monoclinic Ag5 La1 Zn7 (C2, No. 5), neutral zinc-site vacancy (V_Zn) (next to 4 Ag, 2 La and 6 Zn), 26-atom cell, from the pure elements / hybrid DFT (HSE06) (remark: doubtful: it includes the strain energy of another functional's geometry) / defect formation enthalpy ΔHf 0.42 eV
Pd5SnSe (P4/mmm), neutral Se vacancy, 28-atom cell, from the pure elements / hybrid DFT (HSE06) (remark: doubtful: it includes the strain energy of another functional's geometry) / defect formation enthalpy ΔHf 1.57 eV
cubic Ba2 Hf1 O6 Sc1 (Fm3̄m, No. 225), neutral barium-site vacancy (V_Ba), 30-atom cell, from the pure elements / DFT-PBEsol / defect formation enthalpy ΔHf 9.41 eV
Sn2Si6C5Ge3 (Pm), neutral Ge-on-Sn antisite (next to 2 C), 32-atom cell, from the pure elements / DFT (LDA) (remark: doubtful: it includes the strain energy of another functional's geometry) / defect formation enthalpy ΔHf -1.00 eV